Simulation summary

gaseous HCOCl⁺, doublet, cation of: formyl chloride by ωB97X-D3(BJ) -> Hirshfeld spin population on the H atom 0.06, Hirshfeld spin population on the Cl atom 0.09